crystal; system; method; remark; result
the gas-phase dissociative electron attachment e⁻ + OsO2Cl → OsO2⁻ + Cl; -; B2GP-PLYP-D3(BJ)//ωB97X-D3(BJ); not checked against measurements; thermochemical onset at 0 K 1.37 eV
gas-phase ion-pair formation e⁻ + n-Si4H10 → SiH3SiH2SiH2SiH2⁺ (rearranged) + H⁻ + e⁻; parent molecule: tetrasilane; PBE0-D3(BJ)//ωB97X-D3(BJ); not checked against measurements; thermochemical onset at 0 K 9.44 eV
low-density non-crystalline InGaZnO4 (mass density 5.53 g/cm³); Ga atom (bonded to 4 O at 1.81 to 1.90 Å), defect-free, quenched sample 6; r2SCAN with semicore states; "such values missed their lab check; a learned potential made the glass; the sign means little, as η is near 1"; quadrupole interaction constant C_Q of the ⁷¹Ga nucleus 22.2 MHz
gas-phase dissociative ionization e⁻ + Si(NMe2)(OH) → Si(OH) + NMe2⁺ + 2 e⁻; -; PBE0-D3(BJ)//ωB97X-D3(BJ); "not checked against measurements; a ground state's spin is unsure; the ion is taken intact, though it has a lower isomer"; thermochemical onset at 0 K 12.54 eV